Simulation summary

## ZrNi$_2$Al$_5$ (I4/mmm), hafnium substitutional on zirconium, 1 in 5
HSE06 results
substitution energy: 0.45 eV

## GeAs2Te4 (R-3m), W substituting for Ge, 1 in 4
r2SCAN+rVV10 results
remark: doubtful
substitution energy: 1.86 eV

## Al$_4$NPAs$_2$ (Pmm2), carbon substitutional on nitrogen, 1 in 4
MACE-MPA-0 (machine-learned potential) results
substitution energy: 2.47 eV

## MnRhSi (Pnma), gold substitutional on rhodium, 1 in 8
MACE-MPA-0 (machine-learned potential) results
substitution energy: 1.62 eV

## Co2NiCuAl4 (Pmm2), Ir substituting for Co (site 1 of 2), 1 in 8
SevenNet-l3i5 (machine-learned potential) results
substitution energy: -0.76 eV

## Y2Pd5Cu5 (Pmmm), Pt substituting for Pd (next to 4 Cu, 5 Pd and 3 Y), 1 in 10
HSE06 results
substitution energy: -0.27 eV

## TiTa$_2$W$_3$ (P4/mmm), hafnium substitutional on tantalum, 1 in 8
r2SCAN+SOC results
substitution energy: 0.76 eV

## ordered CsCl$_{0.75}$Br$_{0.25}$ (Pm-3m), sulfur substitutional on bromine, 1 in 4
PET-OMat-S+D3(BJ) (machine-learned potential) results
substitution energy: 2.77 eV

## Ru$_2$AlSi (P4/mmm), platinum substitutional on ruthenium, 1 in 16
r²SCAN results
remark: doubtful
substitution energy: -0.62 eV

## MgZr$_3$Ti$_2$ (P4/mmm), manganese substitutional on magnesium, 1 in 4
r²SCAN results
substitution energy: 0.48 eV

## Ta$_2$W$_5$ (R-3m), hafnium substitutional on tungsten (next to 4 Ta and 4 W), 1 in 20
GGA-PBEsol results
substitution energy: 0.62 eV

## Zr$_3$Ta$_3$Al$_2$C$_4$ (P3m1), zinc substitutional on aluminum (next to 6 Al, 3 Ta and 3 Zr), 1 in 6
r2SCAN+SOC results
substitution energy: 0.73 eV

## In$_5$AlP$_2$As$_4$ (P3m1), tellurium substitutional on phosphorus (next to 3 Al and 1 In), 1 in 8
OFR2 results
remark: doubtful: it includes the strain energy of another functional's geometry
substitution energy: 0.37 eV

## Mo$_3$SnS$_7$Te (P3m1), scandium substitutional on molybdenum (site 1 of 3), 1 in 9
HSE06 results
remark: doubtful: it includes the strain energy of another functional's geometry
substitution energy: -0.81 eV

## AlB6N7 (C2), In substituting for B (site 3 of 3), 1 in 24
MS1 results
remark: doubtful: it includes the strain energy of another functional's geometry
substitution energy: 7.62 eV

## Pd$_2$CuSn (P4/mmm), lead substitutional on tin, 1 in 8
SevenNet-l3i5 (machine-learned potential) results
substitution energy: 0.80 eV